Simulation summary

MgHgCd2S4 (I-42m, No. 121), p-type transport; HSE06+SOC; thermopower S with 1e+18 carriers/cm³ at 300 K: 591 μV/K; thermopower S with 1e+19 carriers/cm³ at 300 K: 395 μV/K; thermopower S with 1e+20 carriers/cm³ at 300 K: 215 μV/K; thermopower S with 1e+21 carriers/cm³ at 300 K: 76 μV/K
ZrSnF6 (Fm-3m), holes; r²SCAN+SOC; thermopower S with 1e+18 carriers/cm³ at 300 K: 581 μV/K; thermopower S with 1e+19 carriers/cm³ at 300 K: 383 μV/K; thermopower S with 1e+20 carriers/cm³ at 300 K: 196 μV/K; thermopower S with 1e+21 carriers/cm³ at 300 K: 65 μV/K
Sc2O2Se (P63/mmc, No. 194), conduction electrons; r²SCAN+SOC; thermopower S with 1e+18 carriers/cm³ at 300 K: -525 μV/K; thermopower S with 1e+19 carriers/cm³ at 300 K: -329 μV/K; thermopower S with 1e+20 carriers/cm³ at 300 K: -148 μV/K; thermopower S with 1e+21 carriers/cm³ at 300 K: -39 μV/K
ordered In0.25Ga0.75N (Cm, No. 8), conduction electrons; HSE06+SOC; thermopower S with 1e+18 carriers/cm³ at 300 K: -268 μV/K; thermopower S with 1e+19 carriers/cm³ at 300 K: -103 μV/K; thermopower S with 1e+20 carriers/cm³ at 300 K: -27 μV/K
C2H6BaN8O4 (C2/c, No. 15), p-type transport; HSE06+SOC (remark: The holes are so heavy that they may hop rather than move in bands, which the calculation assumes); thermopower S with 1e+18 carriers/cm³ at 300 K: 715 μV/K; thermopower S with 1e+19 carriers/cm³ at 300 K: 517 μV/K; thermopower S with 1e+20 carriers/cm³ at 300 K: 320 μV/K; thermopower S with 1e+21 carriers/cm³ at 300 K: 132 μV/K
Ge3F8 (P21/c, No. 14), p-type transport; HSE06+SOC; thermopower S with 1e+18 carriers/cm³ at 300 K: 662 μV/K; thermopower S with 1e+19 carriers/cm³ at 300 K: 464 μV/K; thermopower S with 1e+20 carriers/cm³ at 300 K: 267 μV/K; thermopower S with 1e+21 carriers/cm³ at 300 K: 91 μV/K
rubidium lithium molybdate (Cc, No. 9), p-type transport; HSE06+SOC (remark: The holes are so heavy that they may hop rather than move in bands, which the calculation assumes); thermopower S with 1e+18 carriers/cm³ at 300 K: 747 μV/K; thermopower S with 1e+19 carriers/cm³ at 300 K: 549 μV/K; thermopower S with 1e+20 carriers/cm³ at 300 K: 351 μV/K; thermopower S with 1e+21 carriers/cm³ at 300 K: 159 μV/K
NbSbO4 (Pnna, No. 52), p-type transport; HSE06+SOC; thermopower S with 1e+18 carriers/cm³ at 300 K: 666 μV/K; thermopower S with 1e+19 carriers/cm³ at 300 K: 467 μV/K; thermopower S with 1e+20 carriers/cm³ at 300 K: 269 μV/K; thermopower S with 1e+21 carriers/cm³ at 300 K: 86 μV/K
AgCuIn2S4 (I-4, No. 82), conduction electrons; r²SCAN+SOC (remark: The undoped crystal's own electrons and holes change the coefficient by 10 μV/K or more up to 10¹⁸ per cm³ at 600 K and up to 10¹⁹ at 900 K, and the second set's often at heavier doping and lower temperature too. Those values hang on the gap, and on giving electrons and holes the same relaxation time. r2SCAN usually makes a gap too narrow. HSE06 gives these bands a gap of 1.26 eV); thermopower S with 1e+18 carriers/cm³ at 300 K: -208 μV/K; thermopower S with 1e+19 carriers/cm³ at 300 K: -73 μV/K; thermopower S with 1e+20 carriers/cm³ at 300 K: -25 μV/K
2H-tungsten ditelluride, p-type transport; r²SCAN+SOC (remark: The undoped crystal's own electrons and holes change the coefficient by 10 μV/K or more up to 10¹⁹ per cm³ at 900 K, and the second set's often at heavier doping and lower temperature too. Those values hang on the gap, and on giving electrons and holes the same relaxation time. r2SCAN usually makes a gap too narrow. HSE06 gives these bands a gap of 0.98 eV); thermopower S with 1e+18 carriers/cm³ at 300 K: 486 μV/K; thermopower S with 1e+19 carriers/cm³ at 300 K: 291 μV/K; thermopower S with 1e+20 carriers/cm³ at 300 K: 122 μV/K; thermopower S with 1e+21 carriers/cm³ at 300 K: 34 μV/K
Cs2LiPO4 (Cmc21), holes; r²SCAN+SOC (remark: The holes are so heavy that they may hop rather than move in bands, which the calculation assumes); thermopower S with 1e+18 carriers/cm³ at 300 K: 758 μV/K; thermopower S with 1e+19 carriers/cm³ at 300 K: 559 μV/K; thermopower S with 1e+20 carriers/cm³ at 300 K: 361 μV/K; thermopower S with 1e+21 carriers/cm³ at 300 K: 162 μV/K
Ba6Ge2NF (P21/c), electrons; HSE06+SOC; thermopower S with 1e+18 carriers/cm³ at 300 K: -418 μV/K; thermopower S with 1e+19 carriers/cm³ at 300 K: -227 μV/K; thermopower S with 1e+20 carriers/cm³ at 300 K: -83 μV/K; thermopower S with 1e+21 carriers/cm³ at 300 K: -40 μV/K
CsTa(PO4)2 (C2/m, No. 12), conduction electrons; r²SCAN+SOC; thermopower S with 1e+18 carriers/cm³ at 300 K: -583 μV/K; thermopower S with 1e+19 carriers/cm³ at 300 K: -385 μV/K; thermopower S with 1e+20 carriers/cm³ at 300 K: -192 μV/K; thermopower S with 1e+21 carriers/cm³ at 300 K: -70 μV/K
langasite-type BNGS, conduction electrons; r²SCAN+SOC; thermopower S with 1e+18 carriers/cm³ at 300 K: -604 μV/K; thermopower S with 1e+19 carriers/cm³ at 300 K: -408 μV/K; thermopower S with 1e+20 carriers/cm³ at 300 K: -224 μV/K; thermopower S with 1e+21 carriers/cm³ at 300 K: -73 μV/K
AgInTeS (Cc, No. 9), conduction electrons; HSE06+SOC; thermopower S with 1e+18 carriers/cm³ at 300 K: -232 μV/K; thermopower S with 1e+19 carriers/cm³ at 300 K: -82 μV/K; thermopower S with 1e+20 carriers/cm³ at 300 K: -23 μV/K
tin thiohypodiphosphate (R-3, No. 148), conduction electrons; HSE06+SOC; thermopower S with 1e+18 carriers/cm³ at 300 K: -635 μV/K; thermopower S with 1e+19 carriers/cm³ at 300 K: -436 μV/K; thermopower S with 1e+20 carriers/cm³ at 300 K: -239 μV/K; thermopower S with 1e+21 carriers/cm³ at 300 K: -64 μV/K